{"compound": "RbTlS", "space_group": "C2/m", "system": "neutral Tl vacancy, 36-atom cell", "method": "DFT (PBEsol)", "remark": "doubtful: it relaxed to a cell whose proportions differ from the given one's by over 8%", "net spin moment of the cell [μB]": 0.921, "largest spin moment on one atom [μB]": 0.100}
{"compound": "Pb₂TiNbO₆", "space_group": "P4/mmm", "system": "zirconium on the titanium site, 1 of 4 replaced", "method": "DFT (PBEsol)", "substitution energy [eV]": -0.24}
{"compound": "Hf₂Ti₂SnS₁₀", "space_group": "C2/m", "system": "two-dimensional (2D) nanosheet, 2 ML", "method": "HSE12s", "electron effective mass [electron masses]": 0.44}
{"compound": "Zr₄CrZn₃", "space_group": "P4/mmm", "system": "(110) face, 6.9 Å slab", "method": "r2SCAN meta-GGA", "density of states within about 0.2 eV of the Fermi level [states/eV per atom]": 0.708, "spin polarisation near the Fermi level [%]": -27.93, "largest spin moment on one atom [μB]": 3.391}
{"compound": "WCrO₄", "space_group": "Cmmm", "system": "(010) face, 6.7 Å slab", "method": "PBEsol+SOC", "remark": "not the ground state", "density of states within about 0.2 eV of the Fermi level [states/eV per atom]": 0.438, "largest spin moment on one atom [μB]": 3.096, "largest orbital moment on one atom, in size [μB]": 0.043}
{"compound": "ordered Rb₀.₂₅K₀.₇₅CO", "space_group": "Amm2", "method": "r2SCAN meta-GGA", "electron effective mass [electron masses]": 0.66}
{"compound": "Ru₆IrAg", "space_group": "P4/mmm", "system": "palladium on the silver site, 1 of 4 replaced", "method": "HSE06 hybrid DFT", "substitution energy [eV]": -1.72}
{"compound": "PbCdSnTe3", "space_group": "Imm2", "system": "(010) surface, 12.6 Å film", "method": "HSE06 hybrid DFT", "calculated band gap [eV]": 0.35}
{"compound": "dimagnesium carbide", "space_group": "Fm3̄m", "system": "(110) face, 7.7 Å slab", "method": "r2SCAN meta-GGA", "electron affinity [eV]": 3.46}
{"compound": "ScAu₂AgGa₂", "space_group": "P3̄m1", "system": "(112̄0) face, 4.4 Å slab", "method": "DFT (PBEsol)", "surface energy [J/m²]": 1.10}
{"compound": "CmPd₃", "system": "thin (111)-oriented layer, ca. 7 Å thick", "method": "HSE06 hybrid DFT", "remark": "not the ground state", "calculated band gap [eV]": 0.00}
{"compound": "SrPb₂F₆", "space_group": "Immm", "system": "(001) face, 6.2 Å slab", "method": "sX-LDA", "calculated band gap [eV]": 5.25}
{"compound": "AlNbO4", "space_group": "C2/c", "method": "r2SCAN meta-GGA", "hole mass (harmonic mean over directions) [m_e]": 1.150}
{"compound": "Sc₃Zr₃FeBi₂", "space_group": "P6̄2m", "system": "neutral scandium on the zirconium site, periodic cell with 27 atoms", "method": "r2SCAN+SOC", "remark": "doubtful: the cells may differ in a second way, such as a distortion that only some of them made, so their differences needn't come from the stated change", "density of states within about 0.4 eV of the Fermi level [states/eV per atom]": 0.918}
{"compound": "Ga₂Al₅As₄Sb₃", "space_group": "R3m", "system": "neutral antimony on the arsenic site (site 1 of 4), 42-site supercell, all Δμ = 0 relative to the elemental phases", "method": "HSE06 hybrid DFT", "remark": "doubtful: it includes the strain energy of another functional's geometry", "formation energy [eV]": 0.43}
{"compound": "CuIn3", "space_group": "P21/m", "system": "(010) surface, 7.9 Å film", "method": "DFT (PBEsol)", "remark": "doubtful", "density of states within about 0.2 eV of the Fermi level [states/eV per atom]": 0.456}
{"compound": "MoMnFeAl", "space_group": "F4̄3m", "system": "(110) face, 6.1 Å slab", "method": "PBEsol+DMFT", "largest lasting moment of a d shell in the paramagnet [μB]": 2.661, "largest instantaneous moment of a d shell [μB]": 3.065}
{"compound": "TiNb₂Ge₆", "space_group": "C222", "system": "(001) face, 6.8 Å slab", "method": "HISS", "density of states within about 0.2 eV of the Fermi level [states/eV per atom]": 0.686}
{"compound": "Pt₅PdTe₆S₆", "space_group": "Cm", "method": "r2SCAN+D3(BJ)", "density [g/cm³]": 8.593, "mean distance to the nearest neighbour [Å]": 2.525, "lattice constant a [Å]": 6.546, "lattice constant b [Å]": 11.34, "lattice constant c [Å]": 10.84, "β of the conventional cell [°]": 101.6}
{"compound": "Ti₃GaN", "space_group": "P4/mbm", "system": "(101) face, 13.5 Å slab", "method": "r2SCAN+SOC", "remark": "doubtful: it includes the strain energy of another functional's geometry", "surface energy [J/m²]": 2.36}
{"compound": "Pt₂NiCuAl₆", "space_group": "P3m1", "system": "zinc on the aluminum site (next to 3 Cu and 3 Pt), 1 of 24 replaced", "method": "r2SCAN meta-GGA", "substitution energy [eV]": 0.46}
{"compound": "CaPt₂Zn", "space_group": "C2/m", "system": "neutral hydrogen interstitial defect, periodic cell with 36 atoms", "method": "HSE06 hybrid DFT", "density of states within about 0.4 eV of the Fermi level [states/eV per atom]": 0.266}
{"compound": "HfTi₄Mo₃Si₈", "space_group": "Pmm2", "method": "r2SCAN meta-GGA", "density of states within about 0.4 eV of the Fermi level [states/eV per atom]": 0.500}
{"compound": "TaRuSi", "space_group": "Pnma", "system": "(010) face, 7.7 Å slab", "method": "BEEF-vdW", "density of states within about 0.2 eV of the Fermi level [states/eV per atom]": 0.881}